r²SCAN on HSE06 geometries run on zinc oxide, chromium replacing zinc, charge +1, spin 3/2, about Cs symmetry, nucleus: Zn with 4 O at 1.95 to 2.05 Å, 3.21 Å from the atom with the most spin finished: quadrupole coupling constant of ⁶⁷Zn = 15.6 MHz, local spin population from Voronoi analysis = 0.002 electrons